1. wurtzite BP in P63mc: PBEsol C33 465.3 GPa, C44 133.9 GPa
2. GaAlNP in Pm: PET-OMat-S (machine-learned potential) formation energy -0.46 eV/atom